Computed values

Q: What does DFT (PBE) give for a slab cut parallel to the (111) plane of Ta (thickness ~10 Å, W replacing the outermost Ta atoms)?
A: The mean distance to the closest neighbouring atom is 2.684 Å, the z_max − z_min of the atomic positions is 7.796 Å and the shortest interatomic distance between a substituted site and the remainder of the film is 2.500 Å.

Task: estimate the revPBE result for the (111) surface plane of Cs₂GeCl₆ (No. 225) (5.9 Å thick).
Answer: theoretical VBM–CBM gap 2.46 eV

Task: estimate the DFT (PBEsol) result for a Ge_Sn center in δ-AuSn (1 in every 16 substituted).
Answer: lattice parameter a 4.314 Å, length of lattice vector c 5.539 Å, doped-site bond distance d_avg, averaged over the 6 nearest neighbours 2.773 Å and relative variation of the volume per atom -0.910 %

Q: What does r2SCAN meta-GGA give for a neutral Nᵢ center in Ag₃Al₄ intermetallic (No. 139) (35-atom host supercell, Ag-rich regime) (remark: doubtful: it includes the strain energy of another functional's geometry)?
A: The defect formation enthalpy ΔHf is 0.03 eV.

Q: What does DFT-LDA give for calcium hafnium tin oxide (Ca₄Hf₃SnO₁₂) (No. 2)?
A: The reciprocal of the direction-averaged inverse hole effective mass is 0.979 m_0 and the formation energy referenced to the Pnma phases of CaSnO₃ and CaHfO₃ is -3.681 meV atom⁻¹.

Task: estimate the DFT-LDA result for PbSnSSe (No. 160).
Answer: GH 36.24 GPa, VRH Young's modulus 90.89 GPa, c11 107.6 GPa, c12 30.78 GPa, c13 46.89 GPa and c33 90.23 GPa

Q: What does DFT-LDA give for the (110) surface of YScInN3 (I4mm) (7.0 Å film)?
A: The EA is 3.20 eV.

Task: estimate the HSE06@PBE result for the (010) surface plane of magnesium cadmium zinc oxide (MgCdZn₂O₄) (No. 8) (5.1 Å thick).
Answer: valence band maximum below the vacuum level 7.13 eV

Q: What does PBE+D3(BJ) give for a neutral P_Si center in Cs₂SiAsP (No. 46) (calculated in a cell of 30 atoms)?
A: The total magnetic moment per cell is 0.974 μ_B and the max. atomic spin moment ms is 0.085 μ_B.

Task: estimate the DFT (PBE) result for the (10-10) surface plane of scandium indium nitride (Sc₂InN₃) (No. 164) (11.3 Å thick).
Answer: EA 3.42 eV

Task: estimate the SevenNet-l3i5 (machine-learned potential) result for the (10-11) surface plane of strontium aluminum silicide (SrAl₂Si₂) (No. 164) (9.7 Å thick).
Answer: specific surface energy 0.60 J m-2

Task: estimate the rev-vdW-DF2 result for a freestanding sheet of MoSeTe (No. 156) (4-layer) (remark: doubtful).
Answer: valence band maximum below the vacuum level 5.69 eV